MgCd2HgTe4 (P-42m); HISS; E_mix (ref. MgCd3Te4 and MgHg3Te4, both P-43m): 1.421 meV per atom
Rb2GeF4Br2 (I4/mmm); PBEsol+D3(BJ); me*: 0.60 m_e
TiO (P-62m), +4.5% biaxial strain in the (0001) plane; DFT (r2SCAN); lattice strain Δd/d0 of the (0001) planes: -2.510 %
Cu2Al2SeSTe2 (C2), -1.5% strain applied along the [010] axis; DFT (PBEsol) (remark: doubtful); static εr: 11.1
Y3PdZn2 (P-3m1); r2SCAN+SOC; enthalpy of formation: -0.57 eV/atom
PtZn2Si (P63/mmc); DFT (PBEsol); density of electronic states g(E) within roughly 0.2 eV on either side of the Fermi level: 0.213 states/eV per atom; modulus of rigidity (Hill average): 36.78 GPa; VRH-averaged elastic modulus E: 101.9 GPa; elastic stiffness c11: 226.3 GPa; elastic stiffness c12: 182.9 GPa; elastic stiffness c13: 63.96 GPa
Lu2PtAl3 (R-3m); HSEsol; density of electronic states g(E) within roughly 0.2 eV on either side of the Fermi level: 0.487 states/eV per atom
MoNi2 (Fd-3m), in the unit cell of NbNi2; OFR2; density of electronic states g(E) within roughly 0.2 eV on either side of the Fermi level: 1.348 states/eV per atom; degree of spin polarisation around EF: -0.95 %; maximum site-projected spin moment: 0.136 Bohr magnetons
Nb3CO2 (Amm2); PBEsol+DMFT; largest local d moment surviving at long times in the paramagnet: 0.061 Bohr magnetons; largest equal-time local magnetic moment of any d shell: 1.640 Bohr magnetons; quasiparticle mass enhancement factor m*/mb: 1.101
WMn2Si (Fm-3m); PBEsol+DMFT; largest local d moment surviving at long times in the paramagnet: 0.112 Bohr magnetons; largest equal-time local magnetic moment of any d shell: 1.771 Bohr magnetons; quasiparticle mass enhancement factor m*/mb: 1.225
AlBP2 (P3m1), +1.5% uniaxial deformation along [1-100], cell otherwise fixed; DFT (r2SCAN); average nearest-neighbour interatomic distance: 2.093 Å; shortest Al–neighbor distance in the first coordination shell: 2.268 Å; distance from aluminum to the furthest atom in its first coordination sphere: 2.379 Å
dhcp palladium (P63/mmc), +1.6% strain applied along the [11-20] axis; hybrid DFT (HSE06); density of electronic states g(E) within roughly 0.2 eV on either side of the Fermi level: 1.112 states/eV per atom; mean carrier speed at the Fermi energy: 4.115 10⁵ m/s; strain-induced change in total energy: -16.55 meV per atom; tension-positive uniaxial stress: -3.422 GPa
MgLaNi2P2 (P-3m1), -1.5% biaxial strain in the (11-20) plane; MACE-MPA-0 (machine-learned potential); lowest zone-center optical phonon frequency (negative if imaginary): 95.37 1/cm
HfZnIn2 (C2/m); rev-vdW-DF2; density of electronic states g(E) within roughly 0.4 eV on either side of the Fermi level: 0.341 states/eV per atom
Ga5BP6 (Pmm2), in the unit cell of Ga5BAs6; DFT (r2SCAN); calculated band gap: 1.34 eV
K3Ag3Sb2 (R-3m); PET-OMat-S (machine-learned potential); lowest zone-center optical phonon frequency (negative if imaginary): 43.24 1/cm
CaAu2GaGe (I4mm); optB86b-vdW; enthalpy of formation: -0.51 eV/atom
AuGaS2 (P42/m); MN15-L; me*: 1.67 m_e
Ga3Al2AsSb4 (Imm2); HSEsol; calculated band gap: 0.94 eV
BaRhCl6 (R-3m); DFT (r2SCAN); density of electronic states g(E) within roughly 0.2 eV on either side of the Fermi level: 0.508 states/eV per atom; degree of spin polarisation around EF: -86.49 %; maximum site-projected spin moment: 0.494 Bohr magnetons
MgCdZn2O4 (Pmm2); rVV10; me*: 0.15 m_e
Nb2AuB2 (Cmmm); PET-OMAD-S (machine-learned potential) (remark: without LO-TO splitting); highest Γ-point phonon frequency: 916 1/cm
marcasite iron(II) disulfide, -0.75% (001) biaxial strain; PET-OMat-S (machine-learned potential); average κL at 300 K: 64.63 W/(m K); isotropic average of the lattice thermal conductivity tensor at 300 K in the absence of isotopic disorder: 70.30 W/(m K) [experiment: unstrained FeS2 (pyrite, Pa-3): thermal conductivity = 37.9 W/(m K) (273 K)]
AlRhF6 (R-3); HISS+SOC; calculated band gap: 5.71 eV
Ga2AlInAs3Sb (Cm), +2% (100) biaxial strain; HSEsol+SOC; calculated minimum direct energy gap: 0.650 eV; strain-induced change in total energy: 9.225 meV per atom; half-trace of the in-plane stress tensor (compression negative): 2.859 GPa
NiAu3 (P4/mmm), -4.5% (001) biaxial strain; mBEEF; density of electronic states g(E) within roughly 0.2 eV on either side of the Fermi level: 0.667 states/eV per atom; mean carrier speed at the Fermi energy: 4.767 10⁵ m/s
SrCa2Zn2P4 (C2/m); DFT (PBEsol); volume: 20.6 Å3/atom
AlBiSe (P21/m), -1.2% strain applied along the [010] axis; DFT (LDA); lowest zone-center optical phonon frequency (negative if imaginary): 48.11 1/cm
MgCd2Zn2S5 (R3m); DFT (PBEsol); harmonic average of the effective mass of holes over crystal directions: 0.479 m_e; modulus of rigidity (Hill average): 21.73 GPa; VRH-averaged elastic modulus E: 58.68 GPa; elastic stiffness c11: 94.40 GPa; elastic stiffness c12: 51.50 GPa
Ta5Ni (P2/m); EAM (force field); highest Γ-point phonon frequency of the simulation cell: 179.3 1/cm
PbVO2H (P4/mmm), on the lattice of BaVO2H; r2SCAN+rVV10; magnetic moment: 0.40 μB/atom
Li2LaYTe4 (P2/m); DFT (r2SCAN); calculated band gap: 1.41 eV